## bare monoclinic-phase HfO2 (001) substrate, surface Hf atom (bonded to 5 O, and to F of the adsorbate; 1.4 Å below the adsorbate-free surface's top heavy atom) beside intact adsorbed CHF3, θ = 0.95 nm⁻²
r2SCAN on r2SCAN+rVV10 geometries results
remark: the surface is metastable, as it has a lower form; a bond of the surface opens
ground-state q_Bader(Hf): 2.60 e
q_Bader(Hf) with the core hole (hole charge included): 2.76 e

## C-type yttrium sesquioxide, nitrogen at the oxygen position paired with hafnium at the yttrium position (N_O–Hf_Y), charge 0, on the Y site with 6 O at 2.25 to 2.33 Å, atom: Hf with 1 N at 2.03 Å and 5 O at 2.12 to 2.24 Å, part of the defect
DFT-r2SCAN results
Hf Bader charge q (ground state): 2.51 e